crystal, symmetry, method, remark, energy of mixing from Ba3V2O8 and Sr3V2O8 in the R-3m structure [meV/atom]
BaSr2V2O8, "R3m, No. 160", PET-MAD-S 1.6 (machine-learned potential), doubtful: the cell and its end members may not have kept one structure, 18.36
Ba2SrV2O8, R-3m, revPBE0, doubtful: the cell and its end members may not have kept one structure, 12.19